Crystal; Symmetry; Case; Functional; Remark; Result
SnSi3C4; No. 156; neutral Sn vacancy defect, -1.5% biaxial strain in the (0001) plane of the ordered structure, 32-atom supercell; r2SCAN; doubtful: the moment doesn't fit the electron count, so bands are partly filled on this k-mesh; "total magnetic moment per cell 1.068 Bohr magnetons; maximum atom-resolved spin moment 0.417 Bohr magnetons"
AuScO2; No. 166; Sn on the Sc site, on 1 of 7 sublattice sites; PBEsol; doubtful; total magnetic moment per cell 0.925 Bohr magnetons
W2S3Se; No. 187; Sb on the S site (site 3 of 3), on 1 of 18 sublattice sites; PBE; doubtful: the moment doesn't fit the electron count, so bands are partly filled on this k-mesh; "total magnetic moment per cell 0.583 Bohr magnetons; maximum atom-resolved spin moment 0.171 Bohr magnetons"
Ni3Zn2O8; No. 186; neutral Zn vacancy defect (4-fold site), cell size N_atoms = 26; r2SCAN; -; "total magnetic moment per cell 2 Bohr magnetons; maximum atom-resolved spin moment 0.424 Bohr magnetons"
K2CaC2O6; No. 166; Al on the C site, with 12.5% aluminum; r2SCAN; doubtful: the moment doesn't fit the electron count, so bands are partly filled on this k-mesh; "total magnetic moment per cell 0.890 Bohr magnetons; maximum atom-resolved spin moment 0.149 Bohr magnetons"
ZnFe2O4; No. 141; Ni on the Fe site, on 1 of 8 sublattice sites; PBEsol+U; doubtful: the moment doesn't fit the electron count, so bands are partly filled on this k-mesh; "total magnetic moment per cell 3.729 Bohr magnetons; maximum atom-resolved spin moment 4.199 Bohr magnetons"
InAs; No. 156; neutral In vacancy defect, cell size N_atoms = 36; PBEsol; -; "total magnetic moment per cell 0.945 Bohr magnetons; maximum atom-resolved spin moment 0.052 Bohr magnetons"
ilmenite-type MnGeO3; No. 148; Au on the Mn site, on 1 of 8 sublattice sites; revTPSS; -; "total magnetic moment per cell 4 Bohr magnetons; maximum atom-resolved spin moment 4.472 Bohr magnetons"
GaPO4; No. 82; neutral P vacancy defect, cell size N_atoms = 30; PBEsol; -; "total magnetic moment per cell 1 Bohr magnetons; maximum atom-resolved spin moment 0.202 Bohr magnetons"
Cd3ZnS4; P-43m; neutral Cd vacancy, 32-atom cell; r2SCAN; doubtful: the moment doesn't fit the electron count, so bands are partly filled on this k-mesh; "total magnetic moment per cell 0.898 Bohr magnetons; maximum atom-resolved spin moment 0.114 Bohr magnetons"
CrBr3; R-3; neutral Cr vacancy, 32-atom cell; LDA; -; "total magnetic moment per cell 18 Bohr magnetons; maximum atom-resolved spin moment 3.128 Bohr magnetons"
In4Al2PSb5; No. 156; Te on the Sb site (site 1 of 5), on 1 of 15 sublattice sites; LDA; doubtful; "total magnetic moment per cell 0.498 Bohr magnetons; maximum atom-resolved spin moment 0.110 Bohr magnetons"
In4AsPO10; No. 1; neutral In vacancy defect (site 4 of 4), cell size N_atoms = 32; PBE; -; "total magnetic moment per cell 0.926 Bohr magnetons; maximum atom-resolved spin moment 0.085 Bohr magnetons"
ilmenite TiFeO3; No. 148; Ni on the Fe site, on 1 of 8 sublattice sites; HSEsol; -; "total magnetic moment per cell 30 Bohr magnetons; maximum atom-resolved spin moment 3.446 Bohr magnetons"
In5Al3P8; No. 160; neutral In vacancy defect (site 3 of 5), cell size N_atoms = 48; PBEsol; doubtful: the moment doesn't fit the electron count, so bands are partly filled on this k-mesh; "total magnetic moment per cell 0.553 Bohr magnetons; maximum atom-resolved spin moment 0.090 Bohr magnetons"
SnSi4C5; No. 82; neutral Si vacancy defect, cell size N_atoms = 30; r2SCAN; -; "total magnetic moment per cell 2 Bohr magnetons; maximum atom-resolved spin moment 0.346 Bohr magnetons"
In5PAs4; No. 160; Ge on the As site (site 1 of 4), with 6.25% germanium; LDA; doubtful; "total magnetic moment per cell 0.251 Bohr magnetons; maximum atom-resolved spin moment 0.069 Bohr magnetons"
HfSi5N8; No. 82; neutral native N interstitial, cell size N_atoms = 28; LDA; -; "total magnetic moment per cell 1 Bohr magnetons; maximum atom-resolved spin moment 0.140 Bohr magnetons"
MnTiO3; No. 161; Ni on the Mn site, on 1 of 8 sublattice sites; LDA+U; -; "total magnetic moment per cell 3 Bohr magnetons; maximum atom-resolved spin moment 4.467 Bohr magnetons"
B2 CsCl; -; neutral Cs vacancy defect, cell size N_atoms = 32; r2SCAN+rVV10; doubtful: the moment doesn't fit the electron count, so bands are partly filled on this k-mesh; "total magnetic moment per cell 0.888 Bohr magnetons; maximum atom-resolved spin moment 0.060 Bohr magnetons"
YSc2N3; No. 47; C on the N site (site 2 of 4), on 1 of 12 sublattice sites; r2SCAN+rVV10; -; "total magnetic moment per cell 1 Bohr magnetons; maximum atom-resolved spin moment 0.342 Bohr magnetons"
Sn3Ge3N8; R-3m; neutral Sn vacancy, 28-atom cell; revPBE; -; "total magnetic moment per cell 4 Bohr magnetons; maximum atom-resolved spin moment 0.622 Bohr magnetons"
Cd3Zn3S5Se; No. 156; neutral Cd vacancy defect (site 1 of 3), cell size N_atoms = 36; PBEsol+D3(BJ); -; "total magnetic moment per cell 0.073 Bohr magnetons; maximum atom-resolved spin moment 0.031 Bohr magnetons"
InAl2As2Sb; No. 44; Pb on the Al site (next to 4 As), on 1 of 10 sublattice sites; mBJ; doubtful: the moment doesn't fit the electron count, so bands are partly filled on this k-mesh; "total magnetic moment per cell 0.750 Bohr magnetons; maximum atom-resolved spin moment 0.075 Bohr magnetons"
orthorhombic La2Ti2O7; No. 36; In on the Ti site (site 2 of 2), on 1 of 8 sublattice sites; r2SCAN; -; "total magnetic moment per cell 1 Bohr magnetons; maximum atom-resolved spin moment 0.502 Bohr magnetons"
Cu2CdO4; No. 141; neutral Cu vacancy defect, cell size N_atoms = 28; LDA; doubtful: the moment doesn't fit the electron count, so bands are partly filled on this k-mesh; "total magnetic moment per cell 0.546 Bohr magnetons; maximum atom-resolved spin moment 0.070 Bohr magnetons"
GaAlN2; Pmc21; Zn substituting for Al, 1 in 8; PBE; doubtful: the moment doesn't fit the electron count, so bands are partly filled on this k-mesh; "total magnetic moment per cell 0.760 Bohr magnetons; maximum atom-resolved spin moment 0.084 Bohr magnetons"
chalcopyrite ZnSnP2; -; neutral P vacancy defect, cell size N_atoms = 32; PBEsol; doubtful: the moment doesn't fit the electron count, so bands are partly filled on this k-mesh; "total magnetic moment per cell 0.778 Bohr magnetons; maximum atom-resolved spin moment 0.062 Bohr magnetons"
Ba2AlTaO6; No. 123; Zn on the Al site, on 1 of 4 sublattice sites; PBEsol; -; "total magnetic moment per cell 0.999 Bohr magnetons; maximum atom-resolved spin moment 0.133 Bohr magnetons"
HCdOCl; No. 186; S on the Cl site, on 1 of 8 sublattice sites; PBEsol; -; "total magnetic moment per cell 0.998 Bohr magnetons; maximum atom-resolved spin moment 0.717 Bohr magnetons"
CdZnW2O8; P2; V substituting for W (6-fold site), 1 in 4; PBEsol; doubtful: the moment doesn't fit the electron count, so bands are partly filled on this k-mesh; "total magnetic moment per cell 0.811 Bohr magnetons; maximum atom-resolved spin moment 0.071 Bohr magnetons"
chalcopyrite AgInSe2; -; Sn on the In site, on 1 of 8 sublattice sites; HSE06; -; "total magnetic moment per cell 0.999 Bohr magnetons; maximum atom-resolved spin moment 0.073 Bohr magnetons"